First-principles data

HSE06 gives the MoNb2Zn (110) surface (P4/mmm, No. 123) (d_slab = 4.6 Å) a density of states N(E) averaged over approximately EF ± 0.2 eV of 1.073 states/eV per atom.

HISS predicts that the Fe2Sb3 (10-11) surface (R-3c, No. 167) (d_slab = 7.8 Å) has a density of states N(E) averaged over approximately EF ± 0.2 eV of 0.176 states/eV per atom, a spin polarization near EF of 74.95 % and a max. atomic spin moment ms of 2.984 μ_B.

r²SCAN predicts that the Al6Sc2Zr (10-10) surface (P6/mmm, No. 191) (d_slab = 13.3 Å) has a density of states N(E) averaged over approximately EF ± 0.2 eV of 0.431 states/eV per atom.

HSE06 predicts that a thin (110)-oriented layer of Al5CuRu4 (≈9-Å-thick layer, film plane {310} in the underlying cubic frame) has a density of states N(E) averaged over approximately EF ± 0.2 eV of 0.312 states/eV per atom.